Calculated properties

alpha-gallium nitride, complex formed by manganese on the gallium site and boron on the gallium site, charge +1, C1 symmetry, local vibrational mode: the highest of 10
functional: r2SCAN meta-GGA
remark: may lie within the host's longitudinal optical band
harmonic vibrational frequency: 764 cm^-1
ω_harm (defect B: ¹¹B → ¹⁰B): 781 cm^-1

bare molybdenum (110) substrate, band of the C-C stretch of CH bonded to two C and Mo (mixed with the bend of CH bonded to two C and Mo; bend of CH bonded to two C and two Mo; the 2nd highest in wavenumber of 3 such; 2 modes per cell) at the reacting site after the step aniline → NHPh* + H* (aniline dissociates at a bond to H), 1.1 nm² cell
functional: DFT (PBEsol)
remark: such values missed their lab check in r2SCAN+rVV10; the product may have lower forms
intensity-weighted band centre (harmonic): 1288 cm^-1

pristine Ge(001)(2×1), band of the antisymmetric Si-Cl stretch of Cl bonded to Si (mixed with the bend of GeH bonded to three Ge; 2 modes per cell) at the reacting site after the step SiH2Cl2(g) → SiHCl2* + H* (at the two atoms of one dimer (bare Ge and bare Ge)), 2.6 nm² cell
functional: rev-vdW-DF2
remark: the product may have lower forms
intensity-weighted band centre (harmonic): 528 cm^-1

pristine Si(001)(2×1), band of the Ge-H stretch of GeH bonded to three Si (one mode per cell) at the reacting site after the step SnH4(g) → SnH3* + H* (at neighbouring atoms of two dimers in one row (bare Ge and bare Ge)), 2.4 nm² cell
functional: DFT (PBEsol)
remark: the product may have lower forms
harmonic frequency: 1989 cm^-1

bare Ru(0001), band of the antisymmetric deformation of CH3 bonded to N (the lower in wavenumber of 2 such; 2 modes per cell) at the reacting site before the step NMe2* → MeN=CH2* + H* (earlier: NMe2 is adsorbed alone), 1.0 nm² cell
functional: rev-vdW-DF2
remark: such values missed their lab check in r2SCAN+rVV10
intensity-weighted band centre (harmonic): 1325 cm^-1

α-cristobalite SiO2(101) with 4.9 single silanols per nm², band of the O-H stretch of hydrogen-bonded OH bonded to Ru and Si (one mode per cell) at the reacting site after the step O-Ru(C5H5)(CO)2* + H2O → O-Ru(OH)(CO)2* + CpH (earlier: RuCpEt(CO)2 binds at O-H and loses Et as C2H6), 1.6 nm² cell
functional: r2SCAN+rVV10
remark: such values missed their lab check in r2SCAN+rVV10; the product may have lower forms
harmonic frequency: 3594 cm^-1
harmonic freq. (deuterated, H → D): 2616 cm^-1

bare Rh(111), band of the skeletal bend at C bonded to Ni, O and Rh (mixed with the antisymmetric Ni-C stretch of C bonded to Ni, O and Rh; the lower in wavenumber of 2 such; one mode per cell) at the reacting site after the step Ni(CO)4 → Ni(CO)3* + CO*, 1.0 nm² cell
functional: rev-vdW-DF2
remark: such values missed their lab check in r2SCAN+rVV10; the product may have lower forms
harmonic frequency: 300 cm^-1

wurtzite zinc oxide, complex formed by a lithium interstitial and silver on the zinc site, charge +1, Cs symmetry, local vibrational mode: the highest of 5
functional: RPBE at r2SCAN's lattice
remark: its lab check passed, but had no case like this
harmonic vibrational frequency: 684 cm^-1

hydroxylated hexagonal La2O3(0001), with 10.0 OH per nm², band of the antisymmetric La-O stretch of O bonded to Hf and three La (mixed with the Hf-O stretch of OH bonded to Hf and two La; skeletal bend at La bonded to eight O; one mode per cell) at the reacting site after the step O-H* + HfCl4 → O-HfCl3* + HCl, 1.2 nm² cell
functional: r2SCAN+rVV10
remark: such values missed their lab check in r2SCAN+rVV10; one of several forms of this termination; the product may have lower forms
harmonic frequency: 428 cm^-1
harmonic freq. (deuterated, H → D): 422 cm^-1

β-phase Si3N4 (0001) surface with areal densities of 6.0 NH2/nm² and 6.0 NH/nm², band of the antisymmetric Si-C stretch of CH3 bonded to Si (mixed with the rock of CH3 bonded to Si; the lower in wavenumber of 2 such; one mode per cell) at the reacting site after the step N-H* + SiMe3(NMe2) → N-SiMe2(NMe2)* + CH4, 1.5 nm² cell
functional: r2SCAN+rVV10
remark: such values missed their lab check in r2SCAN+rVV10; the product may have lower forms
harmonic frequency: 675 cm^-1
harmonic freq. (deuterated, H → D): 542 cm^-1

hydroxylated monoclinic HfO2(001), with 7.6 bridging OH per nm², band of the antisymmetric Hf-O stretch of O bonded to three Hf (mixed with the skeletal bend at Hf bonded to six O; skeletal bend at Hf bonded to seven O; the higher in wavenumber of 2 such; one mode per cell) at the reacting site before the step O-H* + O-HfCl3* → (O)2HfCl2* + HCl (earlier: HfCl4 binds at O-H and loses Cl as HCl; one surface proton had also moved), 1.1 nm² cell
functional: rev-vdW-DF2
remark: such values missed their lab check in r2SCAN+rVV10
harmonic frequency: 619 cm^-1

zinc blende gallium arsenide, complex formed by beryllium on the gallium site and an arsenic antisite on the gallium site, charge +1, Cs symmetry, local vibrational mode: the 2nd highest of 3
functional: HSE06 at r2SCAN's lattice
harmonic frequency calculated in the 64-atom host supercell with one k-point: 495 cm^-1

C-type scandium oxide, complex formed by a hydrogen interstitial and a missing scandium atom, charge 0, C1 symmetry, local vibrational mode: the 3rd highest of 4, mainly a stretch of O-O
functional: PBEsol at r2SCAN's lattice
remark: its lab check passed, but had no case like this
harmonic vibrational frequency: 829 cm^-1

bare aluminum (111) substrate, band of the antisymmetric Mo-F stretch of F bonded to Al and Mo (mixed with the motion of the slab's own bonds; 2 modes per cell) at the reacting site after the step MoF6 → MoF5* + F*, 1.1 nm² cell
functional: rev-vdW-DF2
remark: such values missed their lab check in r2SCAN+rVV10; the product may have lower forms; less sure, as it couples to atoms that were held
intensity-weighted band centre (harmonic): 329 cm^-1

4H-silicon carbide (P63mc), complex formed by an oxygen interstitial and boron on the silicon site, 4H polytype, charge 0, C1 but nearly Cs symmetry, local vibrational mode: the 2nd highest of 3
functional: RPBE at r2SCAN's lattice
harmonic vibrational frequency: 1043 cm^-1

a-InGaZnO4 (6.9 OH/nm²), band of the torsion of OH bonded to Mo (mixed with the bend of OH bonded to Mo; one mode per cell) at the reacting site after the step O-MoO2Cl* + H2O → O-MoO2(OH)* + HCl (earlier: MoO2Cl2 binds at O-H and loses Cl as HCl), 1.2 nm² cell
functional: DFT (PBEsol)
remark: such values missed their lab check in r2SCAN+rVV10; one small patch, and a learned potential made the glass; the product may have lower forms
harmonic frequency: 1398 cm^-1

ordered Hf0.5Zr0.5O2 (Pc), complex formed by scandium on the hafnium site and nitrogen on the oxygen site, polar orthorhombic phase, Hf and Zr in alternate (001) planes, charge +2, at a 3-fold site of O, C1 symmetry, local vibrational mode: the only one
functional: PBEsol at r2SCAN's lattice
remark: its lab check passed, but had no case like this
harmonic vibrational frequency: 934 cm^-1

Ir(111) with 0.25 ML of O in fcc hollows, (2×2), band of the bend of CH bonded to two C and Ru (mixed with the skeletal bend at CH bonded to two C and Ru; the 6th highest in wavenumber of 7 such; 11 modes per cell) at the reacting site after the step RuCp2 → C10H9Ru* + H* (RuCp2 dissociates at a C-H bond of a ring), 1.0 nm² cell
functional: rev-vdW-DF2
remark: such values missed their lab check in r2SCAN+rVV10; the product may have lower forms
intensity-weighted band centre (harmonic): 831 cm^-1

hydroxylated α-Al2O3(0001) surface with 15.3 bridging OH groups per nm², band of the Mo-F stretch of F bonded to Mo (the higher in wavenumber of 2 such; one mode per cell) at the reacting site before the step O-H* + O-MoF5* → (O)2MoF4* + HF (earlier: MoF6 binds at O-H and loses F as HF), 1.4 nm² cell
functional: rev-vdW-DF2
remark: such values missed their lab check in r2SCAN+rVV10
harmonic frequency: 652 cm^-1

C-type yttrium oxide, complex formed by nitrogen on the oxygen site and aluminum on the yttrium site, charge +4, C1 symmetry, local vibrational mode: the 2nd highest of 6, an asymmetric O-N-O stretch
functional: PBEsol at r2SCAN's lattice
remark: its lab check passed, but had no case like this
harmonic vibrational frequency: 955 cm^-1